Calculations on Zn6Fe10S21 (P1) with DFT (r2SCAN) yield a density of 3.45 g/cm3, a formation energy with respect to competing phases of 58 meV per atom and an atomization energy per atom of 3.80 eV per atom.
Calculations on BaCoGaN2 (R-3m) with DFT (r2SCAN) yield a largest atom-resolved magnetic moment of 1.03 μ_B, a spontaneous magnetization of 0.10 T, a Fermi-level spin polarization magnitude of 31 % and an energetic preference for ferromagnetism over the lowest-lying alternative ordering of 33 meV per magnetic atom.
With DFT (r2SCAN), we obtain for Sr2ZnO2(SeO4) (Pc) a ΔEf of -1.9 eV per atom.
Calculations on Hg3Cd4Te6I2 (Cm) with DFT (r2SCAN) yield a volume of 37 Å³/atom.
Calculations on Sc5PdH4 (P4/mmm) with DFT (r2SCAN) (remark: the magnetic order is undecided) yield a magnetic moment of 0.2 μB/atom.
Calculations on Cu2ScAlO4 (C2/m) with DFT (r2SCAN) yield a volume of 11 Å³/atom.
Calculations on Ni3Pd6Sb (C2/m) with DFT (r2SCAN) (remark: the magnetic order is undecided) yield a largest atom-resolved magnetic moment of 1.03 μ_B, a spontaneous magnetization of 0.00 T, a Fermi-level spin polarization magnitude of 0.00 % and an energetic preference for ferromagnetism over the lowest-lying alternative ordering of -1.7 meV per magnetic atom.
Calculations on NaAg(NO3)F (P212121) with DFT (r2SCAN) yield a ΔEf of -1.0 eV per atom.
With derived from the RPA on the volume (on r2SCAN's orbitals), we obtain for ScSi (Cmcm) a density calculated in the random-phase approximation of 3.21 g/cm3. Measurements on ScSi (CrB type, Cmcm) find a density of 3.36 g/cm³.
With r2SCAN+U, we obtain for Ti3O5 (Cmc21) a density of 3.91 g/cm3. Measurements on Ti3O5 (monoclinic, C2/m) find a density of 4.24 g/cm³ (X-ray density).
With DFT (r2SCAN), we obtain for K5Ga2O5(NO3) (P-62c) a magnetic moment of 0.0 μB/atom.
With DFT (r2SCAN), we obtain for Ga7Ge2 (C2/m) a ΔEf of 0.1 eV per atom.
With r2SCAN, by a search for non-collinear orders, we obtain for L12 Mn3Ir (Pm-3m) a net magnetic moment (non-collinear calculation) of 0.00 μB per formula unit.
Calculations on Sc4FeRh3 (Im-3m) with DFT (r2SCAN) yield a ΔEf of -0.8 eV per atom.
With DFT (r2SCAN), we obtain for CuGa2Si2N5 (P1) a ΔEf of -0.8 eV per atom.
Calculations on a (1 0 0)-oriented Hg2TeI2 surface (I-42d) with r2SCAN+rVV10 yield a surface formation energy of 0.1 J/m^2.